According to DFT-PBEsol, MgPtPdSn in F-43m has a lowest optical phonon at the zone centre (negative if imaginary) of 86.08 cm⁻¹, an electron-phonon coupling constant λ of 0.744 and an electrons' mean free path at 300 K of 6.876 nm. At the r2SCAN+rVV10 level, Sr2ZnO3 in Immm shows a calculated smallest direct gap of 1.412 eV.